r²SCAN+rVV10 gives monolayer WSe2 under 1.5% of biaxial tension (remark: a thin slab's edges, which may be those of its other face) a valence band maximum relative to the vacuum level of -5.41 eV and a conduction band minimum relative to the vacuum level of -3.90 eV.